Calculated properties

hybrid DFT (HSE06) run on cubic scandium oxide, point defect Zr_Sc, Sc sublattice position coordinated by 6 O atoms, mean separation 2.12 Å, total spin magnetization 1 μB (charge state 0), 0 μB (charge state -1) (remark: one charge is never the lowest (negative U); such values missed their lab check) finished: Franck–Condon relaxation energy in charge state 0 after a vertical transition from charge state -1 = 1.05 eV, Huang-Rhys parameter for charge state 0, from the relaxed geometry of charge state -1 = 23, effective phonon energy ħΩ in charge state 0, along the 0/-1 configuration coordinate = 39 meV, Franck–Condon relaxation energy in charge state -1 after a vertical transition from charge state 0 = 0.92 eV, Huang-Rhys parameter for charge state -1, from the relaxed geometry of charge state 0 = 20, effective phonon energy ħΩ in charge state -1, along the 0/-1 configuration coordinate = 39 meV
HSE06 ΔSCF on r2SCAN+rVV10 geometries run on hydroxylated α-Al2O3(0001) surface with 15.3 bridging OH groups per nm², C atom (in C8H17Cu2N2; bonded to 2 N and C) of the adsorbed product of the step O-H* + [Cu(iPr-amd)]2 → O-Cu2(iPr-amd)* + HiPr-amd (iPr-amd = N,N'-diisopropylacetamidinato), 0.73 nm⁻² coverage (remark: its lab check passed, but had no case like this; the product may have lower forms; less sure, as electrons probably drifted into a level that the hole pulls down) finished: C 1s BE (vs. E_vac of the adsorbate-free surface, one-point calibration to experiment) = 291.00 eV
RPBE//rev-vdW-DF2 run on dissociation of adsorbed SiIOH into SiOH* and I* on Si-terminated Mo5Si3(110) (remark: not checked against measurements) finished: surface reaction energy ΔE, each adsorbate in its own cell = -0.52 eV
PBEsol on HSE06 geometries run on alpha-quartz SiO2 (space group P3221), interstitial K, charge 0, spin 1/2, about C1 symmetry, nucleus: O with 2 Si at 1.58 to 1.68 Å, 1.68 Å from the atom with the most spin (remark: this charge is never the stable one) finished: ¹⁷O A_iso = -132 MHz, ¹⁷O dipolar hyperfine coupling T (A∥ = a_iso + 2T) = -13.3 MHz, ¹⁷O quadrupolar coupling constant CQ = -4.16 MHz, net unpaired spin inside the atomic Voronoi polyhedron = 0.103 electrons
transition-state theory on PBEsol with r2SCAN+rVV10's prefactor run on isolated Al atom adsorbed at the B-type ledge of Os(0001) (triangular microfacet geometry) (remark: the same calculation in r2SCAN+rVV10 missed its lab check on barriers) finished: terrace hopping rate per path at 25 °C = 2.1e+08 s⁻¹, terrace hopping rate per path at 100 °C = 1.5e+09 s⁻¹, terrace hopping rate per path at 250 °C = 1.5e+10 s⁻¹, terrace hopping rate per path at 400 °C = 5.3e+10 s⁻¹
BEEF-vdW on rev-vdW-DF2 geometries run on bare Rh(111), ordered monolayer of the thiol C11H25NS (R-SH → RS* + ½ H2, R = 11-aminoundecyl), 4.6 molecules per nm², 2 per cell (remark: this kind of calculation missed its lab check; such changes were mostly too negative) finished: change in work function after coating (Δφ) = -2.25 eV
rev-vdW-DF2 run on *CH3CH(CH3)OH → *CH3CH(CH2)OH + *H over Pt(111) finished: carbon-hydrogen distance in the activated complex (bond being broken) = 1.46 Å, transition-state imaginary-mode wavenumber with immobile slab atoms, sign dropped = 925 cm^-1, total net Bader charge of the adsorbed species in the TS geometry = 0.21 e, ZPE(TS) − ZPE(reactant state) = -0.14 eV
r2SCAN+rVV10 run on tetragonal (P42/nmc) phase of ZrO2 doped with Sc on 12.5% of cation sites, with 3.12% of the O sites vacant for charge compensation, epitaxially strained to the (111) plane of the polar phase at -2% biaxial strain, in its own lowest-energy orientation, single Zr28Sc4O62 SQS finished: effective coordination of Sc atoms = 6.0, average bond length lav of Sc = 2.128 Å, effective coordination of Zr atoms = 6.8, average bond length lav of Zr = 2.152 Å, effective coordination of O atoms = 3.5, average bond length lav of O = 2.150 Å
optB88-vdW on rev-vdW-DF2 geometries run on clean Ti(0001) single-crystal surface, ordered monolayer of the amine C8H19N (R-NH2 → RNH2*, R = octyl), grafting density 3.85 molecules/nm², 2 per simulation cell (remark: not checked against measurements; r2SCAN+rVV10's magnetism here may be an artefact; without spin, though the layer may be magnetic) finished: per-molecule reaction energy ΔEr (from the uncoated surface and gaseous reactant, ΔEr < 0 favorable) = -2.01 eV
TASK on r2SCAN+rVV10 geometries run on 2H-MoS2 (P63/mmc) with Ta on 3.12% of the Mo sites (5.8×10²⁰ cm⁻³), bulk layered crystal, periodic array of neutral dopants, at the undoped r2SCAN+rVV10 lattice, no spin-orbit coupling (remark: not checked against measurements) finished: εv − εF for the undoped host with a jellium background at matched hole concentration = 0.334 eV
binary-encounter-Bethe (BEB) theory on G0W0 levels//ωB97X-D3(BJ) run on gaseous SnCl3(OAc), name: (acetato)trichlorotin (remark: not checked against measurements) finished: rate coefficient for ionization by electron impact (Maxwell–Boltzmann distribution, k_BT_e = 2 eV) = 2.8e-16 m³/s, rate coefficient for ionization by electron impact (Maxwell–Boltzmann distribution, k_BT_e = 3 eV) = 2.9e-15 m³/s, rate coefficient for ionization by electron impact (Maxwell–Boltzmann distribution, k_BT_e = 5 eV) = 2.3e-14 m³/s, rate coefficient for ionization by electron impact (Maxwell–Boltzmann distribution, k_BT_e = 10 eV) = 1.3e-13 m³/s
r2SCAN ΔSCF run on indium zinc oxide (amorphous, 1 In per 3 Zn), In atom (with a share of the trapped electrons; neighbours O at 2.09, 2.13, 2.16 and 2.63 Å; nearest metal Zn at 2.65 Å; 3.57 Å from the defect) at interstitial H (charge -1; as a hydroxyl; nearest metals Zn at 2.3 Å, Zn at 2.4 Å, Zn at 2.5 Å, Zn at 2.5 Å and Zn at 2.5 Å) (remark: not checked against measurements; a learned potential made the glass; it may ionize in a larger cell; metals trap two of the electrons, and in HSE06 such forms are almost never as stable as charge +1; without the cell's charged background, about 0.2 eV higher per unit of positive charge) finished: In 3d XPS binding energy shift vs. the mean over In atoms in the defect-free film = -0.87 eV
r2SCAN+rVV10 run on amorphous ZnSnO3, reaction Zn-O + NH3 → Zn-NH2 + H-O of one molecule with one Zn-O bond, at one 1.96 Å bond picked for a low product, with the attacked Zn bonded to 4 O, and the leaving O to 3 Zn and 1 Sn at angles of 98°, 109° and 148° to the bond (remark: barely checked against measurements; a learned potential made the glass; other bonds change too; probably about 0.2 eV too low, to judge by coupled cluster on molecules; the search is unsure in glasses with a metal; includes the molecule's move from another atom, where it may react more easily; the attacked bond doesn't fully break) finished: reaction barrier measured from the molecule's most stable state beside the bond = 1.12 eV
optB86b-vdW run on bilayer MoSi2N4 in the parallel AbBcBbA BcCaCcB configuration, under a normal load of 1 GPa, stacking sequence read from the bottom, uppercase = anion (remark: not checked against measurements) finished: vertical separation between the closest atomic planes of neighboring layers = 2.896 Å, potential step (top vacuum minus bottom vacuum) = 170.3 mV, interlayer shear phonon frequency with the layers treated as rigid = 20.1 cm^-1, wavenumber of the rigid-layer breathing mode = 38.3 cm^-1, mean on-site electrostatic potential of the top layer with respect to that of the bottom layer = 165.9 mV
TASK on r2SCAN+rVV10 geometries run on metal-ferroelectric-metal stack of (111)-oriented Pca2_1 Hf0.5Zr0.5O2 and Rh(111) electrodes at zero bias, 6 cation planes thick, ordered alloy, fcc Rh strained to fit the film, abrupt single-domain model, polarization counted from cubic fluorite, with 1/2 N added for each outermost cation at its top interface, polarized away from the top interface (remark: not checked against measurements) finished: shift in the top-electrode electron injection barrier, referenced to the stoichiometric interface = 0.66 eV
rev-vdW-DF2 run on clean rutile SnO2 (110) surface, ordered monolayer of the amine C8H19N (R-NH2 → RNH2*, R = octyl), grafting density 3.11 molecules/nm², 2 per simulation cell (remark: this kind of calculation missed its lab check; sensitive to the slab's thickness; such changes were mostly too negative) finished: work function change upon coating (vacuum level shift, no band bending) = -2.45 eV
RPBE on rescaled r2SCAN geometries run on CoSi2 (space group Fm-3m), F trapped at a vacancy of Co (remark: not checked against measurements) finished: log₁₀ cv for 50% F trapping at 100 °C (cv in vacancies per host atom) = -15.8, log₁₀ cv for 50% F trapping at 400 °C (cv in vacancies per host atom) = -8.8, log₁₀ cv for 50% F trapping at 800 °C (cv in vacancies per host atom) = -5.5
rev-vdW-DF2 run on a-InGaZnO4 (6.9 OH/nm²), band of the umbrella of CH3 bonded to C (3 modes per cell) at the reacting site before the step O-SiH2(NHtBu)* + H2O → O-SiH2(OH)* + tBuNH2 (earlier: SiH2(NHtBu)2 binds at O-H and loses NHtBu as tBuNH2), supercell cross-section 1.2 nm² (remark: not checked against measurements; one small patch, and a learned potential made the glass) finished: infrared band strength per cell for out-of-plane polarisation = 11 km/mol
LAK on r2SCAN geometries run on amorphous phase of In-Ga-Zn-O with 1:2:1 cation stoichiometry, O atom (bonded to 1 In, 2 Ga and 1 Zn; 3.79 Å from the defect) at interstitial H (charge -1; as a hydroxyl; nearest metals Ga at 2.2 Å, Zn at 2.4 Å, Zn at 2.5 Å, Ga at 2.5 Å and Zn at 2.6 Å) (remark: such values missed their lab check; a learned potential made the glass; metals trap two of the electrons, and in HSE06 such forms are almost never as stable as charge +1; includes a lasting rearrangement of the glass) finished: electric quadrupole coupling constant C_Q of the O-17 nucleus = 2.82 MHz
PBE0-D3(BJ)/SMD//B3LYP-D4 run on SiGe oxide etching by OH⁻(aq) (cluster Ge(OH)3-OSiH3, Ge-O bond broken), 1 M etchant, 6 more waters treated explicitly, associative channel, distinct from the lowest-lying path found (remark: this method missed its lab check) finished: ΔG‡(25 °C, largest rise from reactants or any earlier minimum) = 34.8 kJ mol⁻¹
rev-vdW-DF2 run on N2O adsorbed on the bare (111) facet of Al, molecular adsorption, coverage 0.91 nm⁻² (remark: at best metastable, as a reacted form is lower in r2SCAN+rVV10) finished: shortest adsorbate–surface O–Al distance = 1.92 Å
DFT (r2SCAN) run on In on W's site in amorphous Ta40W35Si25, mean over sites (remark: a learned potential made the glass) finished: Bader partial charge of indium = -0.09 e, Bader region volume of the In atom = 17.1 Å^3, In magnetic moment = 0 μ_B, minimum interatomic distance to In = 2.58 Å
DFT (r2SCAN) run on monoclinic HfO2 (space group P21/c), W on Hf's site next to interstitial H, net spin 1 μB at charge 0 and 2 μB at charge -1 (remark: from an extrapolated curve; such values missed their lab check) finished: Franck–Condon relaxation energy in charge state -1 after a vertical transition from charge state 0 = 1.08 eV, Huang-Rhys parameter for charge state -1, from the relaxed geometry of charge state 0 = 34
r2SCAN on HSE06 geometries run on cubic yttrium oxide (space group Ia-3), point defect Zn_Y, charge +2, spin 3/2, on the Y site with 6 O at a mean 2.28 Å, about C3 symmetry, nucleus: Zn with 3 O at 1.94 Å, part of the defect, 2.91 Å from the atom with the most spin (remark: a lower, rearranged state exists; the ground state is unsure; the isotropic part lacks core polarization) finished: isotropic hyperfine coupling constant of ⁶⁷Zn = -5.38 MHz, b(⁶⁷Zn) (hyperfine convention A∥ = a + 2b) = 0.11 MHz
PBE0-D3(BJ)/SMD//B3LYP-D4 with no outer waters run on aqueous conversion of [Ce(C2H4NO2)2(OH)(H2O)3] (dodecahedral, doublet, ligand bound by 2 amine N and 2 carboxyl O) to [Ce(C2H4NO2)2(OH)(H2O)2] (pentagonal bipyramidal, doublet, ligand bound by 2 amine N and 2 carboxyl O), balanced by liquid water; ligand, in any protonation state: glycinate (remark: not checked against measurements) finished: standard Gibbs free energy change at 25 °C = -8.3 kJ mol⁻¹
CCSD(T)//ωB97X-D3(BJ) run on gas-phase DEA reaction WCl5(NH2) + e⁻ → WCl4(NH2)⁻ + Cl (remark: not checked against measurements; some of this molecule's thresholds have a large triples correction) finished: Eth (thermochemical, 0 K) = -1.09 eV
DFT (r2SCAN) run on 4H-silicon carbide, F_i–Sc_Si center, 4H polytype, charge 0, on the C site with 4 Si at 1.89 Å and the Si site with 4 C at 1.88 to 1.89 Å, atom: Sc with 1 F at 1.87 Å, 4 C at 2.08 to 2.20 Å and 3 Si at 2.58 to 2.59 Å, part of the defect finished: ground-state q_Bader(Sc) = 1.68 e
r2SCAN+rVV10 run on Al5 adsorbed on single-layer 1T-SnS2 (remark: this method missed its lab check; reactions weren't searched for, so a lower one may exist) finished: relative energy of the surface-bond-cleaving geometry versus the lowest-lying intact geometry = -6.96 eV
DFT (r2SCAN) run on trigonal ditungsten carbide (W2C) (space group P-31m), point defect Os_C, most favorable crystallographically distinct site, rich conditions limited only by the pure elements or spontaneous vacancies, no other intermetallics or compounds included (remark: not checked against measurements) finished: solution energy of Os under W-rich conditions, relative to bulk Os = 4.95 eV, solution energy of Os under C-rich conditions, relative to bulk Os = 5.03 eV
r2SCAN with half a core hole run on gallium zinc oxide (amorphous, 1 Ga per 2 Zn), O atom (neighbours Ga at 1.87 Å (which has 4 O), Ga at 1.95 Å (4 O), Zn at 2.07 Å (4 O), Zn at 2.16 Å (4 O); 2.89 Å from the defect) at an O vacancy (charge +2; the missing O was bonded to 3 Zn; nearest metals Zn at 2.1 Å, Zn at 2.7 Å, Zn at 2.7 Å, Ga at 3.2 Å and Zn at 3.3 Å), 1 eV broadening applied, energy calibrant: measured ZnO peak (remark: not checked against measurements; a learned potential made the glass; includes a lasting rearrangement of the glass) finished: X-ray absorption cross-section σ at O K-edge peak 1 of 4 = 1.32 Mb, O K-edge absorption cross section at the 2nd of 4 peaks = 1.20 Mb, absolute height of the 3rd of 4 oxygen K-edge absorption peaks = 0.78 Mb, O K-edge XAS intensity at the top of peak 4 of 4 (as a cross section) = 0.52 Mb
r2SCAN+rVV10 run on amorphous-phase ZrF4, reaction Zr(CH3)3* + F* + CH4(g) → Zr(CH3)4* + HF(g) at a top Zr atom (originally bonded to 6 F), 1.39 nm^2 surface supercell (remark: not checked against measurements; one site of one small amorphous model) finished: ΔE of ligand uptake = 3.81 eV
r2SCAN+rVV10 on rev-vdW-DF2 geometries run on clean Au(111) single-crystal surface, ordered monolayer of the carboxylic acid C12H22O2 (R-COOH → RCOO* + ½ H2, R = undec-10-enyl), grafting density 5.49 molecules/nm², 2 per simulation cell (remark: this kind of calculation missed its lab check; such changes were mostly too negative; without the herringbone reconstruction) finished: change in work function after coating (Δφ) = -0.49 eV